At the HSE level, $\mathrm{Au_{Cd}}$ in Mg$_{3}$CdTe$_{4}$ (P$\bar{4}$3m) (chemically ordered alloy) shows a distance between Au and its nearest neighbor Te in the -1 charge state of 2.76 Å and a Δr(Au) from the lattice site, q = -1 of 0.02 Å.